{"formula": "RbAcSn2Cl8", "sg": "P-1", "case": "recoil-free γ-ray resonance absorption by tin-119", "xc": "r2SCAN+rVV10", "chemical isomer shift of tin relative to SnO2 or CaSnO3 [mm/s]": 3.69, "quadrupole splitting (QS) at the Sn site [mm/s]": 1.39, "Vzz(Sn) [×10²¹ V/m²]": -16.7, "η of the EFG at Sn": 0.02}
{"formula": "Hf2MoCo", "sg": "P4/mmm", "xc": "r2SCAN meta-GGA", "color coordinate L*": 76, "CIELAB a* (+ red, − green)": 0.00, "CIELAB b*": -1, "C* (CIELAB color)": 2}